crystal, space group, theory, formation energy [eV per atom]
Hf3Nb2C3N2, I4/mmm, SevenNet-0 (machine-learned potential), -1.17